ZrSi2-type LuGe2 by r2SCAN, from the optical spectrum → plasma energy of the free electrons 5.78 eV
NiAs-type IrTe by r2SCAN+rVV10, from the optical spectrum → plasma energy of the free electrons 6.24 eV
tetragonal CaIn2Sn [P4/mmm, #123] by r2SCAN, from the optical spectrum → plasma energy of the free electrons 7.77 eV
rhombohedral PtZnSn [R-3m, #166] by r2SCAN+rVV10, from the optical spectrum → plasma energy of the free electrons 7.25 eV
tetragonal CsPt4Si4 [I4/m, #87] by r2SCAN+rVV10, from the optical spectrum → plasma energy of the free electrons 2.94 eV
tetragonal TiGaAl [I41/amd, #141] by r2SCAN, from the optical spectrum → plasma energy of the free electrons 3.54 eV
ReIrP [F-43m], wavelength: 450, thickness: 10 by PBEsol, from the optical spectrum → plasma energy of the free electrons 8.22 eV
cubic Sc2NiPt [Fm-3m, #225] by r2SCAN, from the optical spectrum → plasma energy of the free electrons 6.09 eV
hexagonal SrAlB4 [P6/mmm, #191] by r2SCAN, from the optical spectrum → plasma energy of the free electrons 4.75 eV
orthorhombic ZrSBr [Pmmn, #59] by r2SCAN, from the optical spectrum → plasma energy of the free electrons 3.97 eV
trigonal SrHf2N3 [P-3m1, #164] by r2SCAN+rVV10, from the optical spectrum → plasma energy of the free electrons 4.89 eV
orthorhombic Y3Pd [Pnma, #62] by r2SCAN, from the optical spectrum → plasma energy of the free electrons 1.57 eV
tetragonal Hf2CuGaSb2 [P-4m2, #115] by r2SCAN+rVV10, from the optical spectrum → plasma energy of the free electrons 4.39 eV
cubic ScMgPt2 [Fm-3m, #225] by r2SCAN, from the optical spectrum → plasma energy of the free electrons 7.57 eV
LiReO3 [R3c] by r2SCAN, from the optical spectrum → plasma energy of the free electrons 2.13 eV
orthorhombic Sc3RhC4 [Immm, #71] by r2SCAN+rVV10, from the optical spectrum → plasma energy of the free electrons 3.54 eV